Calculated properties

We ran RPBE on grain boundary diffusion of H along the Σ5 (310)[001] symmetric tilt grain boundary in fcc Rh (remark: the same calculation in r2SCAN missed its lab check) and found that its Em of interstitial H along [001] is 0.14 eV and its Em of interstitial H along [1-30] is 0.09 eV.
When grain-boundary diffusion of H along the (11-22)[1-100] symmetric tilt boundary of hcp Ru is calculated with GGA-PBEsol (remark: the same calculation in r2SCAN missed its lab check), the Em of interstitial H along [1-100] is 0.71 eV and the Em of interstitial H along [11-2-3] is 0.56 eV.